Task: estimate the binary-encounter-Bethe (BEB) theory on Hartree-Fock orbitals with an ωB97M-V threshold result for gaseous BiO (name: bismuth monoxide) (remark: not checked against measurements).
Answer: total electron-impact ionization cross section Q_ion(10 eV) 0.437 Å², total electron-impact ionization cross section Q_ion(12 eV) 1.02 Å², total electron-impact ionization cross section Q_ion(15 eV) 1.89 Å², total electron-impact ionization cross section Q_ion(20 eV) 3.13 Å², total electron-impact ionization cross section Q_ion(30 eV) 4.70 Å² and total electron-impact ionization cross section Q_ion(50 eV) 5.69 Å²